Calculated properties

We ran RPBE on r2SCAN geometries on vacancy-mediated bismuth diffusion in niobium trialuminide (NbAl3) (space group I4/mmm, no. 139) (Al-site substitutional–vacancy pair, vacancy also on the Al site) (remark: not checked against measurements; activation energies built on it missed their lab check) and found that its migration barrier (within the (001) plane) is 1.06 eV, its upper bound on the migration barrier (in all three dimensions) is 1.92 eV and its top of the highest hop in which the guest moves (above the lowest guest-vacancy pair) is 0.64 eV. When solid Sc(C5HMe4)3 (C5HMe4 has SMILES Cc1c(C)c(C)[cH-]c1C) (molecular crystal, space group R-3, Z = 2 in the primitive cell, hypothetical structure based on the Lu analogue) is calculated with PBE0-D4//rev-vdW-DF2 (remark: the same calculation in rev-vdW-DF2 missed its lab check on differences between like compounds; melting and decomposition are ignored; this method overstates metal-organics' vapor pressures, on average over tenfold), the log10 of the vapor pressure in Pa (25 °C) is -2.8, the log10 of the vapor pressure in Pa (175 °C) is 3.9, the log10 of the vapor pressure in Pa (225 °C) is 5.3, the log10 of the vapor pressure in Pa (275 °C) is 6.3 and the sublimation temperature at a vapor pressure of 1 Torr is 394 K. When interstitial B in C (space group Fd-3m) (net spin 0 μB at charge -1 and 1 μB at charge -2, in a metastable form at charge -1) is calculated with r2SCAN meta-GGA (remark: the same atoms are lower as another defect; one charge would lose its carrier to a band; this method missed its lab check), the transition level above valence band (-1/-2) is 4.38 eV and the transition level below conduction band (-1/-2) is -0.03 eV. When the gas-phase abstraction Ru(dmbd)(CO)3 + Br → Ru(CH3C(CH2)C(CH2)CH2)(CO)3 + HBr (dmbd: 2,3-dimethylbutadiene) is calculated with PW6B95-D3(BJ)//ωB97X-D3(BJ) (remark: the same calculation in ωB97M-V missed its lab check on activation energies; the saddle lies below the separated products), the activation enthalpy at 298 K (from separated reactants, doublet path) is 7.8 kJ/mol. We ran harmonic transition-state theory on r2SCAN+rVV10//rev-vdW-DF2 on the reaction Ru(C6H6)(chd)* → Ru(cyclo[CH2CHCHCHCHCH])(C6H6)* + H* on Al/Ru-terminated RuAl(110) (chd: 1,3-cyclohexadiene) (remark: the same calculation in rev-vdW-DF2 missed its lab check on barriers; the barrier may be too low, as DFT didn't follow the whole path; the slab's lower magnetic state isn't used) and found that its log10 of the forward rate constant in s⁻¹ (200 °C) is 8.3, its log10 of the forward rate constant in s⁻¹ (300 °C) is 9.0, its log10 of the forward rate constant in s⁻¹ (400 °C) is 9.6 and its log10 of the reaction probability per collision from the gas (300 °C) is 0.0. When the band of the scissor of CH2 bonded to C and Ir (mixed with the antisymmetric deformation of CH3 bonded to C; one mode per cell) at the reacting site before the step Et* + H* → C2H6 (earlier: C2H6 dissociates at a bond to H) on clean Ir(111) (cell area 1.0 nm²) is calculated with DFT (PBEsol) (remark: such values missed their lab check in r2SCAN+rVV10), the harmonic wavenumber is 1363 cm-1. When a sulfur substitutional adjacent to the oxygen interstitial in germanium (Ge) (at the measured lattice, charge +1, Cs symmetry, local vibrational mode: the 2nd highest of 3) is calculated with r2SCAN meta-GGA (remark: the cell may be too small), the harmonic wavenumber is 454 cm-1, the harmonic wavenumber (64-site cell, one k-point) is 443 cm-1 and the harmonic wavenumber (¹⁸O in place of ¹⁶O at the defect's O) is 439 cm-1. When an O vacancy near the interface of nitrided SiO2 on the polar faces of 4H-SiC (0.4 Å into the amorphous SiO2 from interface 1, the Si face, (0001), of 4H-SiC against nitrided SiO2, total charge 0, reaction: Si-Si + HF → Si-F + H-Si) is calculated with r2SCAN+rVV10 (remark: one path at one site in one model; may include a change elsewhere in the stack; not checked against measurements), the energy of the initial state relative to the neutral site alone and HF in the gas is -0.42 eV, the energy of the transition state relative to the neutral site alone and HF in the gas is 0.56 eV and the energy of the final state relative to the neutral site alone and HF in the gas is -1.87 eV. We ran LC-ωPBE-D3(BJ)/SMD//B3LYP-D4 on Si–N bond cleavage in Si(NH2)F2-N(SiH3)2 (a silicon nitride cluster model) by HF2⁻ with NH4⁺ in aqueous solution (3 additional explicit water molecules, 1 M preassociated etchant, associative pathway) (remark: this method missed its lab check; in ωB97M-V/SMD it lies below a neighboring minimum, so is no barrier from that side) and found that its Gibbs energy of the first transition state relative to the separated reactants (Si-F forms and H transfer, 25 °C) is 38.1 kJ/mol and its Gibbs energy of the fourth transition state relative to the separated reactants (H transfer, 25 °C) is -50.0 kJ/mol. When the reaction GeH4(g) → GeH3* + H* (dissociative adsorption) at two top atoms that face each other across a trough (bare Si and bare Si) on otherwise hydrogen-terminated Si(110) surface (1.25 nm² surface cell) is calculated with r2SCAN+rVV10 (remark: the saddle may be that of another motion), the Ge-Si distance at the transition state (a bond that the reaction forms) is 3.48 Å, the H-Si distance at the transition state (a bond that the reaction forms) is 1.72 Å, the Ge-H distance at the transition state (a bond that the reaction breaks) is 1.66 Å and the lower bound on the transition state's imaginary frequency is 49 cm-1. When a zinc atom occupying a silicon lattice site in 4H-silicon carbide (4H host, defect with net charge -2 on the hexagonal silicon lattice site) is calculated with HSE06 (partly with r2SCAN force constants) + T-matrix (remark: not checked against measurements; the defect's scattering is probably a little low; a charged defect's resonance can depend on the cell's size; from a small supercell, whose images affect the defect strongly), the lowest resonant phonon-scattering frequency (sharp or broad, from the scattering phase shifts) is 5.4 THz. We ran HSE06-D3(BJ)//r2SCAN+rVV10 on the etch step NF3(g) → 2 F (each on 1 Hf) + NF (on 1 O), with the surface's Hf-O parted (NF3 breaking its N-F bond) on bare a-HfO2 slab (1.19 nm² surface cell) (remark: not checked against measurements; one patch of a glass that a learned potential made) and found that its adsorption energy before reaction (negative if bound) is -0.47 eV and its reaction energy (from the separated reactants to the product) is -4.85 eV. We ran LAK with a full core hole on r2SCAN geometries on an O atom (neighbours Ga at 1.80 Å (which has 4 O), In at 2.17 Å (5 O), In at 2.29 Å (5 O)) in a-InGaZnO4 at a low density of 4.75 g/cm³ (quenched sample no. 6, free of defects, convolved with a 1 eV broadening function, energies calibrated on the observed peak of ZnO) (remark: not checked against measurements; a learned potential made the glass) and found that its peak cross-section of the O K-edge absorption (1st of 4 peaks) is 0.97 Mb, its peak cross-section of the O K-edge absorption (2nd of 4 peaks) is 0.57 Mb, its peak cross-section of the O K-edge absorption (3rd of 4 peaks) is 0.73 Mb and its peak cross-section of the O K-edge absorption (4th of 4 peaks) is 0.40 Mb. We ran HSE06 ΔSCF on r2SCAN+rVV10 geometries on a surface O atom (bonded to H and Si, and to B of the adsorbate; donating an H bond to O; 0.1 Å below the adsorbate-free surface's top heavy atom) beside intact adsorbed BCl3 on α-quartz SiO2(10-10) with 7.6 vicinal silanols per nm² (adsorbed at an areal density of 0.76/nm²) (remark: its lab check passed, but had no case like this) and found that its core-level O 1s binding energy (from the vacuum level of the adsorbate-free surface, calibrated to one measured line) is 539.67 eV and its core-level O 1s binding-energy shift (relative to the substrate's own line) is 1.58 eV. We ran DD-r2SCAN on a manganese atom occupying an indium lattice site in bixbyite indium oxide (space group Ia-3, no. 206) (In site with O coordination number 6 and average bond distance 2.18 Å, supercell moment 3 μB for charge +1, 4 μB for charge 0, metastable atomic arrangement for charge 0) (remark: the host also self-traps holes; from an extrapolated curve; such barriers missed their lab check, and real ones can be far lower) and found that its classical capture barrier from the configuration-coordinate curves (hole capture at charge 0) is 0.26 eV. When an O atom (neighbours Ga at 1.83 Å (which has 4 O), Ga at 1.95 Å (5 O), In at 2.07 Å (4 O); 2.74 Å from the defect) at an O vacancy (charge +2; the missing O was bonded to 1 In and 2 Ga; nearest metals Ga at 2.2 Å, Ga at 2.4 Å, Ga at 2.8 Å, Ga at 2.8 Å and In at 2.9 Å) in a-In-Ga-O (cation ratio In:Ga = 1:5) (broadened by 1 eV, energy scale aligned to the experimental peak of ZnO) is calculated with r2SCAN with half a core hole (remark: such values missed their lab check; a learned potential made the glass), the onset of the O K-edge absorption (where the cross-section reaches 0.25 Mb) is 532.08 eV, the centroid of the O K-edge absorption (over 528 to 548 eV) is 538.99 eV, the peak energy of the O K-edge absorption (1st of 4 peaks) is 536.5 eV, the peak energy of the O K-edge absorption (2nd of 4 peaks) is 538.6 eV, the peak energy of the O K-edge absorption (3rd of 4 peaks) is 542.9 eV and the peak energy of the O K-edge absorption (4th of 4 peaks) is 546.0 eV.